crystal, case, functional, remark, q for E_VBM ≤ E_F ≤ E_CBM in a-In₃GaZn₂O₈ [e]
Hf on In's site near the interface of amorphous HfO2 on amorphous In3GaZn2O8, "0.8 Å into the amorphous In3GaZn2O8 from interface 2, at a site bonded to 6 O", hybrid DFT (HSE06), one site in one model; shallow levels aren't counted, 1